crystal; case; theory; remark; quadrupole coupling C_Q of ¹⁷O [MHz]; field-gradient asymmetry η
amorphous InGaZnO4; "O atom (bonded to 1 In, 1 Ga and 1 Zn; 3.56 Å from the defect) at an O vacancy (charge 0; the missing O was bonded to 1 In and 3 Zn; nearest metals Zn at 1.6 Å, In at 1.7 Å, Zn at 1.8 Å, Zn at 2.8 Å and Zn at 3.3 Å)"; r2SCAN; "such values missed their lab check; a learned potential made the glass; includes a lasting rearrangement of the glass"; -3.23; 0.85